amorphous HfO2 slab terminated by 6.7 F per nm², reaction F* + HfCl4 → Cl* + HfFCl3 at a full inhibitor layer of aniline (bound by aniline → aniline*; 3.3 per nm²), less one molecule per cell,, 1.19 nm² surface unit cell, gas-phase pressure of 10 Pa; transition-state theory on ωB97M-V//r2SCAN+rVV10 (remark: not checked against measurements; one patch of a glass that a learned potential made; the slab has a lower form; with estimated vibrations); Arrhenius activation energy at 250 °C, relative to the adsorbed state 0.07 eV; log k (base 10, k in s⁻¹) for the surface reaction from the adsorbed state at 250 °C 12.4; lg(k_rev/s⁻¹), T = 250 °C 3.4; activation energy from the local Arrhenius slope for gaseous product desorption at 250 °C 2.20 eV; base-10 logarithm of the product desorption rate constant in s⁻¹ at 250 °C -3.0; base-10 logarithm of the reactive sticking coefficient, 250 °C 0.0